Task: estimate the HSE06@PBE result for HfZr3Se8 (space group Amm2).
Answer: computed E_gap 1.24 eV

Q: What does PBE+U give for monoclinic Ag1 Gd1 O8 W2 (space group C2/m, monoclinic)?
A: The net spin moment is 0.58 μB per atom.